r²SCAN run on V4PdP5 (P63/mmc) finished: B_0 = 133 GPa
r²SCAN run on AuGa (Pnma) finished: B_0 = 100 GPa
r²SCAN run on ThCu2 (P6/mmm) finished: B_0 = 102 GPa
r²SCAN run on Be4BN (P4/mmm) finished: B_0 = 172 GPa